Crystal	Space group	Functional	Electron band mass [mₑ]
tetragonal SrCuPS4	I-4	r²SCAN+rVV10	2.40
Tm2MgSe4	Fd-3m	r²SCAN+rVV10	0.40
orthorhombic RbCuCdS2	Cmme	r²SCAN+rVV10	0.42
monoclinic Mg3Te2Se	Cc	r²SCAN+rVV10	0.21
cubic LaPdBi	F-43m	r²SCAN+rVV10	0.49
monoclinic Rb2Bi2PaS6	C2/m	r²SCAN+rVV10	1.30
rhombohedral Tl3La(BO3)4	R32	DFT (r2SCAN)	0.59
monoclinic YTa3O9	P21/m	DFT (r2SCAN)	1.10
monoclinic BaBeSiO4	Cm	DFT (r2SCAN)	0.52
monoclinic Rb2Pm2NpS6	C2/m	r²SCAN+rVV10	5.40
RaMn2Sb2	I4/mmm	r²SCAN+rVV10	0.45
rhombohedral TlPt2S3	R-3m	r²SCAN+rVV10	0.48
orthorhombic SrLaON	Pmma	DFT (r2SCAN)	0.41
RbPbPO4	P21/m	DFT (r2SCAN)	0.85
rhombohedral Na3Ag3W2O6F6	R-3	DFT (r2SCAN)	2.40
monoclinic C5H3AgO3	P21/c	r²SCAN+rVV10	3.40